Calculated properties

compound; system; method; remark; log10 of the rate constant of the reverse reaction in s⁻¹ at 250 °C
clean W(110) surface; "reaction Hf(MeCp)2Me(OMe) → C14H19HfO* + H* (by C-H scission; Hf(MeCp)2Me(OMe) = methoxo(methyl)bis(methylcyclopentadienyl)hafnium) at a full inhibitor layer of pyridine (bound by pyridine → C5H4N* + ½ H2; 4.7 per nm²), less one molecule per cell,, lateral cell area 1.48 nm², under 10 Pa of gas"; transition-state theory on optB88-vdW//r²SCAN+rVV10; "not checked against measurements; a product has no bond to the surface, and might desorb; the reference layer relaxed to a lower form; with estimated vibrations"; 8.1
non-crystalline HfO2 with 6.7 surface OH groups per square nanometer; "reaction [C6H13S]* + HfCp(NMe2)3 → NMe2* + [C6H13S]Hf(C5H5)(NMe2)2 (HfCp(NMe2)3 = (cyclopentadienyl)tris(dimethylamido)hafnium) at a full inhibitor layer of hexanethiol (bound by HexSH + OH* → C6H13S* + H2O; 4.2 per nm²), lateral cell area 1.19 nm², under 10 Pa of gas"; transition-state theory on HSE06-D3(BJ)//r²SCAN+rVV10; "not checked against measurements; a higher saddle may lie on the way; from a constrained structure, not a true saddle; in the adsorbed product the ligand only bridges to the surface; one patch of a glass that a learned potential made; other bonds change too; with estimated vibrations"; 11.0
clean Ru(0001) surface; "reaction CH3O3S* → CH3* + O3S* at a full inhibitor layer of methanesulfonic acid (bound by MeSO3H → CH3SO3* + ½ H2; 5.7 per nm²), supercell area of 1.57 nm²"; transition-state theory on optB88-vdW//r²SCAN+rVV10; "r2SCAN+rVV10 missed its lab check on layers' densities and losses; a product that is written as adsorbed lies loose; the products may lie far above their lowest places"; 13.0
bare Mo(110); "reaction C5H13O2Si* + H2O → C5H14O2Si + OH* at a full inhibitor layer of trimethoxy(propyl)silane (bound by Si(nPr)(OMe)3 → SiC5H13O2* + CH2O* + ½ H2; 2.0 per nm²), 1.54 nm² cell, gas at 10 Pa"; transition-state theory on optB88-vdW//r²SCAN+rVV10; "r2SCAN+rVV10 missed its lab check on layers' densities and losses; other bonds change too; the saddle may be that of another motion"; 7.2